According to r2SCAN meta-GGA, LaRh2B2N (No. 139) has a density of states within about 0.2 eV of the Fermi level of 0.161 states/eV per atom. At the HSE06 hybrid DFT level, the (11-20) surface of SrYAu2Zn2 (P-3m1) (9.1 Å film) shows a calculated band gap of 0.00 eV.